Computed values

At the r²SCAN level, orthorhombic Sn3Ni2Y3 (space group No. 63) shows an avg. Im ε_inter for λ from 800 to 2500 nm of 29.
At the r²SCAN level, orthorhombic GaRh2La2 (space group No. 64) shows an avg. Im ε_inter for λ from 800 to 2500 nm of 32.
At the r²SCAN level, tetragonal ZnPd7Sb2As2 (space group No. 139) shows an avg. Im ε_inter for λ from 800 to 2500 nm of 48.
At the r²SCAN level, NbNi6Cu (space group P-6m2) shows an avg. Im ε_inter for λ from 800 to 2500 nm of 62.
At the r²SCAN level, monoclinic ZnPd8Ti2 (space group No. 12) shows an avg. Im ε_inter for λ from 800 to 2500 nm of 47.
At the r²SCAN level, monoclinic BiPtCa4 (space group No. 15) shows an avg. Im ε_inter for λ from 800 to 2500 nm of 21.
At the r²SCAN level, trigonal RhLaSe (space group No. 156) shows an avg. Im ε_inter for λ from 800 to 2500 nm of 10.
According to r²SCAN+rVV10, tetragonal PuSb (plutonium monoantimonide) (space group No. 123) has an avg. Im ε_inter for λ from 800 to 2500 nm of 25.
At the r²SCAN level, tetragonal Pt6NbSc (space group No. 123) shows an avg. Im ε_inter for λ from 800 to 2500 nm of 29.
At the r²SCAN level, orthorhombic FeB4 (iron tetraboride) (space group No. 58) shows an avg. Im ε_inter for λ from 800 to 2500 nm of 18.
According to r²SCAN, orthorhombic Cu3Te2S (space group No. 63) has an avg. Im ε_inter for λ from 800 to 2500 nm of 11.
At the r²SCAN+rVV10 level, Sr2IrGa (space group R3m) shows an avg. Im ε_inter for λ from 800 to 2500 nm of 25.
At the r²SCAN level, hexagonal Nb3B2S (space group No. 194) shows an avg. Im ε_inter for λ from 800 to 2500 nm of 33.
According to r²SCAN, tetragonal NiBaSi3 (space group No. 107) has an avg. Im ε_inter for λ from 800 to 2500 nm of 30.
At the r²SCAN+rVV10 level, tetragonal ZrGdSb (space group No. 139) shows an avg. Im ε_inter for λ from 800 to 2500 nm of 25.
At the r²SCAN level, tetragonal Ir4MgSi6 (space group No. 121) shows an avg. Im ε_inter for λ from 800 to 2500 nm of 13.
According to r²SCAN, monoclinic RuSc2Si2 (space group No. 12) has an avg. Im ε_inter for λ from 800 to 2500 nm of 31.
According to r²SCAN, rhombohedral Zn4Ti3 (space group No. 148) has an avg. Im ε_inter for λ from 800 to 2500 nm of 33.
At the r²SCAN level, orthorhombic Ir2RuY5 (space group No. 55) shows an avg. Im ε_inter for λ from 800 to 2500 nm of 35.
According to r²SCAN, hexagonal Pd9Sc5Si7 (space group No. 174) has an avg. Im ε_inter for λ from 800 to 2500 nm of 33.
At the r²SCAN level, orthorhombic W3Ti3B4 (space group No. 38) shows an avg. Im ε_inter for λ from 800 to 2500 nm of 31.
At the r²SCAN level, BaIrSn2 (space group Cmcm) shows an avg. Im ε_inter for λ from 800 to 2500 nm of 22.
At the r²SCAN level, tetragonal Ru3Mn2V (space group No. 123) shows an avg. Im ε_inter for λ from 800 to 2500 nm of 52.
At the r²SCAN level, orthorhombic MnMo2WB4 (space group No. 38) shows an avg. Im ε_inter for λ from 800 to 2500 nm of 42.
At the r²SCAN level, Hf3InC (space group Cmcm) shows an avg. Im ε_inter for λ from 800 to 2500 nm of 15.
At the r²SCAN+rVV10 level, tetragonal BiInCoLa2 (space group No. 123) shows an avg. Im ε_inter for λ from 800 to 2500 nm of 20.
According to r²SCAN, tetragonal Pt5Co4 (space group No. 139) has an avg. Im ε_inter for λ from 800 to 2500 nm of 75.
At the r²SCAN level, hexagonal Pt3Pd3Mo (space group No. 176) shows an avg. Im ε_inter for λ from 800 to 2500 nm of 89.
At the r²SCAN level, orthorhombic Zr2HfO (space group No. 52) shows an avg. Im ε_inter for λ from 800 to 2500 nm of 27.
According to r²SCAN+rVV10, La4SbTe3 (space group Cmmm) has an avg. Im ε_inter for λ from 800 to 2500 nm of 1.5.
At the r²SCAN level, BaHf2CuP4 (space group Cmcm) shows an avg. Im ε_inter for λ from 800 to 2500 nm of 14.
At the r²SCAN level, orthorhombic Y4C2O (space group No. 74) shows an avg. Im ε_inter for λ from 800 to 2500 nm of 9.7.